DFT results

Task: estimate the r²SCAN result for an O atom (bonded to 4 Zn; 3.14 Å from the defect) at an O vacancy with one H 4.2 Å away (charge -1; as H on metal; the missing O was bonded to 4 Zn; the metals nearest to the vacant site are Zn at 1.5 Å, Zn at 1.7 Å, In at 2.1 Å, Zn at 2.7 Å and Zn at 3.3 Å) in amorphous oxide with a metal composition of In:Ga:Zn = 1:1:4 (remark: not checked against measurements; a learned potential made the glass; it may ionize in a larger cell; metals trap two of the electrons, and in HSE06 such forms are almost never as stable as charge +1; without the cell's charged background, about 0.2 eV higher per unit of positive charge; with the core hole its sign may differ).
Answer: initial-state contribution to the O 1s binding energy shift from the average over O atoms in the defect-free film 0.09 eV and initial-state chemical shift of the O 1s XPS binding energy from the same atom's defect-free value -0.01 eV

Task: estimate the r²SCAN result for an O atom (bonded to 2 In, 1 Ga and 1 Zn; 3.28 Å from the defect) at interstitial H (charge -1; as H on metal; nearest metals In at 1.7 Å, Ga at 2.6 Å, In at 2.7 Å, Ga at 2.8 Å and Zn at 2.8 Å) in amorphous oxide with a metal composition of In:Ga:Zn = 1:4:1 (remark: not checked against measurements; a learned potential made the glass; usually not the lowest form at this charge; without the cell's charged background, about 0.2 eV higher per unit of positive charge; with the core hole its sign may differ).
Answer: initial-state contribution to the O 1s binding energy shift from the average over O atoms in the defect-free film 0.18 eV and initial-state chemical shift of the O 1s XPS binding energy from the same atom's defect-free value -0.04 eV

Q: What does r²SCAN give for an O atom (bonded to 3 Ga; 3.00 Å from the defect) at an O vacancy (charge 0; the missing O was bonded to 2 Ga and 1 Zn; nearest metals Ga at 1.4 Å, Ga at 1.7 Å, Zn at 2.3 Å, Ga at 3.1 Å and Ga at 3.1 Å) in amorphous Ga-Zn-O with Ga:Zn = 2:1 (remark: not checked against measurements; a learned potential made the glass; with the core hole its sign may differ)?
A: The initial-state contribution to the O 1s binding energy shift from the average over O atoms in the defect-free film is 0.45 eV and the initial-state chemical shift of the O 1s XPS binding energy from the same atom's defect-free value is -0.24 eV.

Task: estimate the r²SCAN result for an O atom (bonded to 1 In and 2 Ga; 3.76 Å from the defect) at an O vacancy (charge 0; the missing O was bonded to 1 In and 2 Ga; nearest metals Ga at 1.7 Å, In at 1.8 Å, Ga at 2.4 Å, Ga at 3.4 Å and Ga at 3.4 Å) in amorphous In-Ga oxide (In:Ga = 1:2) (remark: not checked against measurements; a learned potential made the glass; it may ionize in a larger cell; with the core hole its sign may differ).
Answer: initial-state contribution to the O 1s binding energy shift from the average over O atoms in the defect-free film 0.60 eV and initial-state chemical shift of the O 1s XPS binding energy from the same atom's defect-free value 0.03 eV

Q: What does r²SCAN give for an O atom (bonded to 1 In and 3 Zn; 3.08 Å from the defect) at an O vacancy (charge +2; the missing O was bonded to 4 Zn; nearest metals Zn at 2.1 Å, Zn at 2.4 Å, Zn at 2.5 Å, Zn at 3.1 Å and Zn at 3.2 Å) in amorphous In-Zn-O with In:Zn = 1:5 (remark: not checked against measurements; a learned potential made the glass; includes a lasting rearrangement of the glass; without the cell's charged background, about 0.2 eV higher per unit of positive charge; with the core hole its sign may differ)?
A: The initial-state contribution to the O 1s binding energy shift from the average over O atoms in the defect-free film is 0.14 eV and the initial-state chemical shift of the O 1s XPS binding energy from the same atom's defect-free value is -0.15 eV.

Q: What does r²SCAN give for an O atom (bonded to 1 In and 2 Ga; 3.59 Å from the defect) at an O vacancy (charge +2; the missing O was bonded to 2 In, 1 Ga and 1 Zn; nearest metals In at 2.3 Å, Zn at 2.3 Å, In at 2.9 Å, Ga at 2.9 Å and Ga at 3.4 Å) in amorphous In-Ga-Zn oxide (In:Ga:Zn = 2:3:1) (remark: not checked against measurements; a learned potential made the glass; without the cell's charged background, about 0.2 eV higher per unit of positive charge; with the core hole its sign may differ)?
A: The initial-state contribution to the O 1s binding energy shift from the average over O atoms in the defect-free film is 0.04 eV and the initial-state chemical shift of the O 1s XPS binding energy from the same atom's defect-free value is -0.23 eV.

Q: What does r²SCAN give for an O atom (bonded to 2 In and 1 Ga; 3.33 Å from the defect) at an O vacancy holding one H (charge +1; as H on metal; the missing O was bonded to 1 In and 2 Ga; nearest metals Ga at 1.6 Å, In at 2.1 Å, Ga at 2.1 Å, In at 3.5 Å and Ga at 3.7 Å) in amorphous In-Ga-O with In:Ga = 1:1 (remark: not checked against measurements; a learned potential made the glass; without the cell's charged background, about 0.2 eV higher per unit of positive charge; with the core hole its sign may differ)?
A: The initial-state contribution to the O 1s binding energy shift from the average over O atoms in the defect-free film is 0.27 eV and the initial-state chemical shift of the O 1s XPS binding energy from the same atom's defect-free value is 0.28 eV.

Q: What does r²SCAN give for an O atom (bonded to 4 In; 2.73 Å from the defect) at an O vacancy holding two H (charge 0; as two H on metals; the missing O was bonded to 2 In and 2 Zn; nearest metals Zn at 2.0 Å, In at 2.1 Å, Zn at 2.5 Å, In at 2.7 Å and In at 3.4 Å) in amorphous In-Zn-O with In:Zn = 1:1 (remark: not checked against measurements; a learned potential made the glass; the structure isn't a minimum in HSE06; with the core hole its sign may differ)?
A: The initial-state contribution to the O 1s binding energy shift from the average over O atoms in the defect-free film is -0.04 eV and the initial-state chemical shift of the O 1s XPS binding energy from the same atom's defect-free value is -0.13 eV.

Task: estimate the r²SCAN result for an O atom (bonded to 3 Ga; 3.43 Å from the defect) at an O vacancy (charge +2; the missing O was bonded to 3 Ga; nearest metals Ga at 1.8 Å, Ga at 2.4 Å, Ga at 2.6 Å, Ga at 2.9 Å and Ga at 3.3 Å) in amorphous Ga-Zn-O with Ga:Zn = 5:1 (remark: not checked against measurements; a learned potential made the glass; includes a lasting rearrangement of the glass; without the cell's charged background, about 0.2 eV higher per unit of positive charge; with the core hole its sign may differ).
Answer: initial-state contribution to the O 1s binding energy shift from the average over O atoms in the defect-free film 0.12 eV and initial-state chemical shift of the O 1s XPS binding energy from the same atom's defect-free value -0.05 eV

Task: estimate the r²SCAN result for an O atom (bonded to 2 In and 1 Ga; 3.64 Å from the defect) at an O vacancy holding two H (charge 0; as two H on metals; the missing O was bonded to 2 In and 2 Ga; nearest metals Ga at 1.8 Å, In at 2.3 Å, Ga at 2.5 Å, In at 2.6 Å and Ga at 3.5 Å) in amorphous In-Ga-O with In:Ga = 3:1 (remark: not checked against measurements; a learned potential made the glass; with the core hole its sign may differ).
Answer: initial-state contribution to the O 1s binding energy shift from the average over O atoms in the defect-free film 0.12 eV and initial-state chemical shift of the O 1s XPS binding energy from the same atom's defect-free value 0.19 eV

Q: What does r²SCAN give for an O atom (bonded to 3 In and 1 Ga; 3.02 Å from the defect) at interstitial H (charge +1; as a hydroxyl; nearest metals In at 2.6 Å, Ga at 2.7 Å, In at 2.7 Å, In at 3.3 Å and In at 3.4 Å) in amorphous oxide with a metal composition of In:Ga:Zn = 10:1:1 (remark: not checked against measurements; a learned potential made the glass; includes a lasting rearrangement of the glass; without the cell's charged background, about 0.2 eV higher per unit of positive charge; with the core hole its sign may differ)?
A: The initial-state contribution to the O 1s binding energy shift from the average over O atoms in the defect-free film is 0.56 eV and the initial-state chemical shift of the O 1s XPS binding energy from the same atom's defect-free value is 0.42 eV.

Q: What does r²SCAN give for an O atom (bonded to 1 Ga and 2 Zn; 3.01 Å from the defect) at an O vacancy holding one H (charge -1; as H on metal; the missing O was bonded to 1 In, 1 Ga and 1 Zn; nearest metals Ga at 1.7 Å, In at 2.2 Å, Zn at 2.4 Å, Zn at 3.1 Å and Zn at 3.2 Å) in amorphous oxide with a metal composition of In:Ga:Zn = 1:1:2 (remark: not checked against measurements; a learned potential made the glass; it may ionize in a larger cell; metals trap two of the electrons, and in HSE06 such forms are almost never as stable as charge +1; without the cell's charged background, about 0.2 eV higher per unit of positive charge; with the core hole its sign may differ)?
A: The initial-state contribution to the O 1s binding energy shift from the average over O atoms in the defect-free film is -0.30 eV and the initial-state chemical shift of the O 1s XPS binding energy from the same atom's defect-free value is -0.02 eV.

Task: estimate the r²SCAN result for an O atom (bonded to 4 In; to 3 In without the defect; 3.34 Å from the defect) at an O vacancy (charge +2; the missing O was bonded to 3 In and 1 Zn; nearest metals Zn at 2.1 Å, In at 2.4 Å, In at 2.5 Å, In at 2.6 Å and In at 3.1 Å) in amorphous In-Zn-O with In:Zn = 5:1 (remark: not checked against measurements; a learned potential made the glass; without the cell's charged background, about 0.2 eV higher per unit of positive charge; with the core hole its sign may differ).
Answer: initial-state contribution to the O 1s binding energy shift from the average over O atoms in the defect-free film -0.42 eV and initial-state chemical shift of the O 1s XPS binding energy from the same atom's defect-free value -0.10 eV

Task: estimate the r²SCAN result for an O atom (bonded to 4 Zn; to 5 Zn without the defect; 3.57 Å from the defect) at an O vacancy holding two H (charge 0; as two H on metals; the missing O was bonded to 1 Ga and 3 Zn; nearest metals Ga at 1.6 Å, Zn at 2.1 Å, Zn at 2.2 Å, Zn at 3.0 Å and Zn at 3.5 Å) in amorphous Ga-Zn-O with Ga:Zn = 1:5 (remark: not checked against measurements; a learned potential made the glass; includes a lasting rearrangement of the glass; with the core hole its sign may differ).
Answer: initial-state contribution to the O 1s binding energy shift from the average over O atoms in the defect-free film -0.59 eV and initial-state chemical shift of the O 1s XPS binding energy from the same atom's defect-free value -0.10 eV

Task: estimate the r²SCAN result for an O atom (bonded to 1 Ga and 2 Zn; 2.73 Å from the defect) at an O vacancy with one H 2.2 Å away (charge -1; as H on metal; the missing O was bonded to 2 In and 1 Zn; the metals nearest to the vacant site are Zn at 1.7 Å, In at 2.0 Å, In at 2.4 Å, Zn at 2.9 Å and Ga at 3.5 Å) in amorphous In-Ga-Zn oxide (In:Ga:Zn = 2:1:2) (remark: not checked against measurements; a learned potential made the glass; metals trap two of the electrons, and in HSE06 such forms are almost never as stable as charge +1; without the cell's charged background, about 0.2 eV higher per unit of positive charge; with the core hole its sign may differ).
Answer: initial-state contribution to the O 1s binding energy shift from the average over O atoms in the defect-free film -0.04 eV and initial-state chemical shift of the O 1s XPS binding energy from the same atom's defect-free value -0.08 eV

Task: estimate the r²SCAN result for an O atom (bonded to 1 Ga and 2 Zn; 2.76 Å from the defect) at an O vacancy (charge 0; the missing O was bonded to 1 Ga and 2 Zn; nearest metals Ga at 1.5 Å, Zn at 1.5 Å, Zn at 1.9 Å, Ga at 3.0 Å and Zn at 3.3 Å) in amorphous Ga-Zn-O with Ga:Zn = 1:2 (remark: not checked against measurements; a learned potential made the glass; with the core hole its sign may differ).
Answer: initial-state contribution to the O 1s binding energy shift from the average over O atoms in the defect-free film -0.65 eV and initial-state chemical shift of the O 1s XPS binding energy from the same atom's defect-free value 0.15 eV

Q: What does r²SCAN give for an O atom (bonded to 4 In; to 3 In without the defect; 3.42 Å from the defect) at an O vacancy (charge +2; the missing O was bonded to 3 In; nearest metals In at 2.1 Å, In at 2.2 Å, In at 2.4 Å, In at 2.8 Å and In at 3.3 Å) in a-In$_{2}$O$_{3}$ (remark: not checked against measurements; a learned potential made the glass; without the cell's charged background, about 0.2 eV higher per unit of positive charge; with the core hole its sign may differ)?
A: The initial-state contribution to the O 1s binding energy shift from the average over O atoms in the defect-free film is -0.09 eV and the initial-state chemical shift of the O 1s XPS binding energy from the same atom's defect-free value is 0.03 eV.

Q: What does r²SCAN give for an O atom (bonded to 2 Ga and 1 Zn; 2.92 Å from the defect) at an O vacancy holding one H (charge +1; as H on metal; the missing O was bonded to 2 Ga and 1 Zn; nearest metals Ga at 1.8 Å, Zn at 2.0 Å, Ga at 2.8 Å, Ga at 3.5 Å and Ga at 3.6 Å) in amorphous Ga-Zn-O with Ga:Zn = 1:1 (remark: not checked against measurements; a learned potential made the glass; without the cell's charged background, about 0.2 eV higher per unit of positive charge; with the core hole its sign may differ)?
A: The initial-state contribution to the O 1s binding energy shift from the average over O atoms in the defect-free film is 0.18 eV and the initial-state chemical shift of the O 1s XPS binding energy from the same atom's defect-free value is 0.07 eV.

Task: estimate the r²SCAN result for an O atom (bonded to 3 Ga; 3.08 Å from the defect) at an O vacancy (charge 0; the missing O was bonded to 3 Ga; nearest metals Ga at 1.4 Å, Ga at 1.7 Å, Ga at 2.1 Å, Ga at 3.1 Å and Ga at 3.6 Å) in amorphous In-Ga-O with In:Ga = 1:5 (remark: not checked against measurements; a learned potential made the glass; with the core hole its sign may differ).
Answer: initial-state contribution to the O 1s binding energy shift from the average over O atoms in the defect-free film 0.24 eV and initial-state chemical shift of the O 1s XPS binding energy from the same atom's defect-free value 0.02 eV

Task: estimate the r²SCAN result for an O atom (bonded to 1 In and 3 Zn; 2.67 Å from the defect) at an O vacancy (charge +2; the missing O was bonded to 2 In and 1 Zn; nearest metals In at 2.1 Å, Zn at 2.2 Å, In at 2.3 Å, Zn at 2.6 Å and Zn at 3.2 Å) in amorphous In-Zn-O with In:Zn = 1:2 (remark: not checked against measurements; a learned potential made the glass; without the cell's charged background, about 0.2 eV higher per unit of positive charge; with the core hole its sign may differ).
Answer: initial-state contribution to the O 1s binding energy shift from the average over O atoms in the defect-free film -0.04 eV and initial-state chemical shift of the O 1s XPS binding energy from the same atom's defect-free value 0.39 eV

Q: What does r²SCAN give for an O atom (bonded to 3 In and 1 Zn; 3.17 Å from the defect) at interstitial H (charge +1; as a hydroxyl; nearest metals In at 2.6 Å, Zn at 2.6 Å, In at 2.7 Å, In at 2.7 Å and In at 3.0 Å) in amorphous In-Zn-O with In:Zn = 2:1 (remark: not checked against measurements; a learned potential made the glass; includes a lasting rearrangement of the glass; without the cell's charged background, about 0.2 eV higher per unit of positive charge; with the core hole its sign may differ)?
A: The initial-state contribution to the O 1s binding energy shift from the average over O atoms in the defect-free film is 0.29 eV and the initial-state chemical shift of the O 1s XPS binding energy from the same atom's defect-free value is -0.21 eV.

Task: estimate the r²SCAN result for an O atom (bonded to 3 Ga; 2.49 Å from the defect) at interstitial H (charge -1; as a hydroxyl; nearest metals Ga at 2.5 Å, Ga at 2.5 Å, Ga at 2.7 Å, Ga at 2.9 Å and Ga at 3.1 Å) in a-Ga$_{2}$O$_{3}$ (remark: not checked against measurements; a learned potential made the glass; metals trap two of the electrons; without the cell's charged background, about 0.2 eV higher per unit of positive charge; with the core hole its sign may differ).
Answer: initial-state contribution to the O 1s binding energy shift from the average over O atoms in the defect-free film -0.28 eV and initial-state chemical shift of the O 1s XPS binding energy from the same atom's defect-free value 0.19 eV

Q: What does r²SCAN give for an O atom (bonded to 1 In and 2 Zn; 2.84 Å from the defect) at an O vacancy holding one H (charge -1; as H on metal; the missing O was bonded to 4 Zn; nearest metals Zn at 1.6 Å, Zn at 1.8 Å, Zn at 1.8 Å, Zn at 2.3 Å and Zn at 3.1 Å) in amorphous oxide with a metal composition of In:Ga:Zn = 1:3:6 (remark: not checked against measurements; a learned potential made the glass; metals trap two of the electrons, and in HSE06 such forms are almost never as stable as charge +1; without the cell's charged background, about 0.2 eV higher per unit of positive charge; with the core hole its sign may differ)?
A: The initial-state contribution to the O 1s binding energy shift from the average over O atoms in the defect-free film is -0.64 eV and the initial-state chemical shift of the O 1s XPS binding energy from the same atom's defect-free value is -0.27 eV.

Task: estimate the r²SCAN result for an O atom (bonded to 3 In and 1 Ga; 2.73 Å from the defect) at an O vacancy with one H 2.0 Å away (charge -1; as H on metal; the missing O was bonded to 3 In; the metals nearest to the vacant site are In at 1.7 Å, In at 1.7 Å, In at 2.2 Å, Ga at 3.6 Å and Ga at 3.6 Å) in amorphous In-Ga-Zn oxide (In:Ga:Zn = 3:1:2) (remark: not checked against measurements; a learned potential made the glass; metals trap two of the electrons, and in HSE06 such forms are almost never as stable as charge +1; without the cell's charged background, about 0.2 eV higher per unit of positive charge; with the core hole its sign may differ).
Answer: initial-state contribution to the O 1s binding energy shift from the average over O atoms in the defect-free film 0.68 eV and initial-state chemical shift of the O 1s XPS binding energy from the same atom's defect-free value 0.38 eV